DFT results

PBEsol predicts that Zn₃GaAl in P6₃mc has a frequency of the lowest Γ-point optical mode (negative values denote imaginary frequencies) of 23.16 cm^-1, a basal-plane ρe-ph at 300 K of 8.834 μΩ cm, a c-axis electron-phonon resistivity at 300 K of 6.734 μΩ cm, an electron-phonon coupling constant λ of 0.595 and an electron mean free path at 300 K of 10.31 nm.